Crystal & System & Theory & Remark & Result \\
\hline
OH-terminated α-cristobalite SiO$_2$(101) bearing 4.9 single Si–OH groups per square nanometer & C atom (in a molecule with no bond to the surface; bonded to 3 H and C) of intact adsorbed HNEtMe, coverage 0.61 per nm² & PBEsol ΔSCF on r²SCAN+rVV10 geometries & not checked against measurements; at best metastable, as a reacted form is lower & core-level C 1s binding-energy shift (relative to C bonded to 3 H and C in gaseous HNEtMe) -0.30 eV \\
bare, unpassivated (001) surface of the monoclinic polymorph of HfO$_2$ & C atom (bonded to H and 2 O, and to O of the surface) of intact adsorbed HCOOH, coverage 0.95 per nm² & r²SCAN ΔSCF on r²SCAN+rVV10 geometries & not checked against measurements; the surface is metastable, as it has a lower form; at best metastable, as a reacted form is lower; a bond of the surface opens & C 1s CLS (ref. C bonded to H and 2 O in HCOOH gas) -0.52 eV; ΔE$_B$^IS(C 1s) with respect to C bound to H and 2 O in gaseous HCOOH 1.66 eV; screening contribution to the C 1s CLS with respect to C bonded to H and 2 O in HCOOH(g) -2.18 eV \\